- monoclinic ZrO2 (P21/c), Li on Zr's site, charge -1, atom: Zr with 6 O at 2.05 to 2.23 Å, 3.7 Å from the defect: HSE06 ΔSCF on r²SCAN geometries (remark: such values missed their lab check, which had only other elements) Zr 3d core-electron binding energy shift (ΔCEBE) relative to the pristine lattice -0.11 eV
- orthorhombic Hf0.5Zr0.5O2 capacitor with TiN(111) electrodes and an excess of 5.6 oxygen atoms per nm², Zr atom (bonded to 6 O at 2.06 to 2.34 Å and 1 H at 2.27 Å; bonded to the added H; 2.8 Å into the orthorhombic Hf0.5Zr0.5O2 from the electrode's outer plane that the polarization points away from) at H on O's site (1.2 Å outside the electrode's outer plane that the polarization points away from) in a stack: PBEsol ΔSCF on r²SCAN geometries (remark: atoms' shifts narrowly missed their lab check; one small model of the interface; the oxide has a head-to-head domain wall; without the defect, a final state screened by an electron from the metal, up to 1 eV under the poorly screened one; a final state screened by an electron from the metal, up to 1 eV under the poorly screened one) XPS binding-energy shift of Zr 3d from the same atom's defect-free value -0.38 eV, Zr 3d initial-state shift referenced to the same atom without the defect -0.11 eV, Zr 3d chemical shift due to final-state effects, relative to the same atom in the defect-free system -0.27 eV
- (100)-oriented orthorhombic Hf0.5Zr0.5O2 on amorphous SiO2, Zr atom (bonded to 7 O at 2.01 to 2.63 Å; 2.5 Å from the defect's centre; 1.5 Å into the orthorhombic Hf0.5Zr0.5O2 from the interface) at an O vacancy with added N (charge +3; spin moment 2 μB; 0.1 Å into the orthorhombic Hf0.5Zr0.5O2 from the interface) in a stack: HSE06 ΔSCF (remark: atoms' shifts narrowly missed their lab check; one small model of the interface; the alloy is an ordered stand-in; the mean of any spin-split line; includes a wider rearrangement of the stack; atoms move off their sites) Zr 3d binding-energy shift relative to the defect-free orthorhombic Hf0.5Zr0.5O2 mean line 1.07 eV
- HfZrO4 (Pc), C on O's site next to Sr on Hf's site, polar orthorhombic phase, Hf and Zr in alternate (001) planes, charge 0, on the O site with 2 Zr at 2.04 to 2.16 Å and 1 Hf at 2.13 Å, atom: Zr with 6 O at 2.03 to 2.29 Å and 1 C at 2.12 Å, 2.1 Å from the defect: r²SCAN ΔSCF (remark: such values missed their lab check, which had only other elements) Zr 3d core-electron binding energy shift (ΔCEBE) relative to the pristine lattice -1.16 eV, initial-state component of the zirconium 3d XPS chemical shift, referenced to the defect-free host -0.95 eV, screening contribution to the Zr 3d binding-energy shift with respect to the pristine crystal -0.21 eV
- amorphous Al2O3 capped with amorphous ZrO2, Zr atom (bonded to 6 O at 2.04 to 2.24 Å; 3.6 Å from the defect's centre; 3.6 Å into the amorphous ZrO2 from the interface) at an O vacancy (charge 0; 4.2 Å into the amorphous ZrO2 from the interface) in a stack: PBEsol ΔSCF on HSE06 geometries (remark: atoms' shifts narrowly missed their lab check; one small model of the interface; includes a wider rearrangement of the stack) XPS binding-energy shift of Zr 3d from the same atom's defect-free value -0.67 eV, Zr 3d initial-state shift referenced to the same atom without the defect -0.24 eV, Zr 3d chemical shift due to final-state effects, relative to the same atom in the defect-free system -0.43 eV